Computed values

Task: estimate the r2SCAN with a full core hole result for an O atom (neighbours Zn at 1.92 Å (which has 4 O), Zn at 1.96 Å (4 O), In at 2.27 Å (5 O), In at 2.27 Å (6 O); 2.49 Å from the defect) at an O vacancy (charge +2; the missing O was bonded to 2 In and 1 Zn; nearest metals In at 2.2 Å, Zn at 2.5 Å, Ga at 2.9 Å, In at 3.4 Å and Zn at 3.5 Å) in amorphous InGaZnO4 (cooled at 3 K/ps) (1 eV broadening, energy scale calibrated to ZnO's measured peak) (remark: such values missed their lab check; a learned potential made the glass).
Answer: onset of the O K-edge absorption (where the cross-section reaches 0.25 Mb) 531.46 eV, centroid of the O K-edge absorption (over 528 to 548 eV) 538.58 eV, peak energy of the O K-edge absorption (1st of 4 peaks) 532.3 eV, peak energy of the O K-edge absorption (2nd of 4 peaks) 535.0 eV, peak energy of the O K-edge absorption (3rd of 4 peaks) 539.0 eV and peak energy of the O K-edge absorption (4th of 4 peaks) 542.2 eV